Calculated properties

| Crystal | Space group | Method | Result |
|---|---|---|---|
| Zn2(CO3)S | P21/c | r2SCAN+rVV10 | formation energy -1.37 eV atom⁻¹ |
| Mo2O5 | C2/c | r2SCAN+U | maximum altermagnetic splitting ΔE_max 0.85 eV; average AM spin splitting 0.263 eV; energy of the lowest non-altermagnetic order relative to the lowest altermagnetic order 0.5 meV per magnetic atom |